{"compound": "Th2Zn17-type Y₂Co₁₇", "measured": "saturation moment per atom = 1.42 μB (Th2Zn17 type)", "method": "r2SCAN", "magnetic moment per atom [μB/atom]": 1.51}
{"compound": "BaPdSe2S4", "space_group": "P42/m", "method": "r2SCAN+rVV10", "magnetic moment per atom [μB/atom]": 0.00}
{"compound": "BaThF6", "space_group": "P-6m2", "method": "HSE06", "magnetic moment per atom [μB/atom]": 0.00}
{"compound": "Rb5Au4S8Cl", "space_group": "Pmmm", "method": "r2SCAN", "magnetic moment per atom [μB/atom]": 0.00}
{"compound": "hexagonal W₁₁Mo₂C₁₃", "space_group": "P-6m2, no. 187", "method": "r2SCAN", "magnetic moment per atom [μB/atom]": 0.00}
{"compound": "CsKNb2Se6", "space_group": "Cm", "method": "r2SCAN+rVV10", "magnetic moment per atom [μB/atom]": 0.00}
{"compound": "rhombohedral Ba₃Mg₂Sb₂Te₂", "space_group": "R-3m, no. 166", "method": "HSE06", "magnetic moment per atom [μB/atom]": 0.00}
{"compound": "tetragonal Rb₂RuBr₄F₂", "space_group": "I4/mmm, no. 139", "method": "r2SCAN+rVV10", "magnetic moment per atom [μB/atom]": 0.00}
{"compound": "Heusler TmPd₂Pb", "method": "PBE", "remark": "4f moments left out", "magnetic moment per atom [μB/atom]": 0.00}
{"compound": "Mn3ScO5H", "space_group": "C2/m", "method": "r2SCAN+rVV10", "magnetic moment per atom [μB/atom]": 0.00}
{"compound": "trigonal Mn₃Ta₆O₁₁", "space_group": "P-3m1, no. 164", "method": "r2SCAN+U", "magnetic moment per atom [μB/atom]": 0.00}
{"compound": "monoclinic VFeB₈", "space_group": "P2/m, no. 10", "method": "PBE", "magnetic moment per atom [μB/atom]": 0.00}
{"compound": "AuBe5-type ZrNi₅", "space_group": "F-43m, no. 216", "method": "r2SCAN", "magnetic moment per atom [μB/atom]": 0.26}
{"compound": "hexagonal Lu(OH)₃", "space_group": "P6₃22, no. 182", "method": "r2SCAN+D4", "magnetic moment per atom [μB/atom]": 0.00}
{"compound": "tetragonal LiMg₂MnO₄", "space_group": "P4/mmm, no. 123", "method": "r2SCAN+U", "magnetic moment per atom [μB/atom]": 0.50}
{"compound": "orthorhombic PbW₃O₉", "space_group": "Amm2, no. 38", "method": "r2SCAN", "magnetic moment per atom [μB/atom]": 0.00}
{"compound": "monoclinic IrP₂", "space_group": "P2₁/c, no. 14", "method": "r2SCAN+rVV10", "magnetic moment per atom [μB/atom]": 0.00}
{"compound": "ZrSnF6", "space_group": "P2/c", "method": "r2SCAN+rVV10", "magnetic moment per atom [μB/atom]": 0.00}
{"compound": "NiAs-type MgPo", "method": "r2SCAN", "magnetic moment per atom [μB/atom]": 0.00}
{"compound": "TeSO5", "space_group": "P21", "method": "r2SCAN+rVV10", "magnetic moment per atom [μB/atom]": 0.00}
{"compound": "tetragonal KSrFeIrO₆", "space_group": "I-4, no. 82", "method": "r2SCAN+U", "magnetic moment per atom [μB/atom]": 0.00}
{"compound": "monoclinic ThSiN₃", "space_group": "P2₁/c, no. 14", "method": "r2SCAN", "magnetic moment per atom [μB/atom]": 0.00}
{"compound": "monoclinic La₄OsI₅", "space_group": "C2/m, no. 12", "method": "r2SCAN", "magnetic moment per atom [μB/atom]": 0.00}
{"compound": "triclinic TiTaWO₆", "space_group": "P1, no. 1", "method": "r2SCAN+U", "magnetic moment per atom [μB/atom]": 0.00}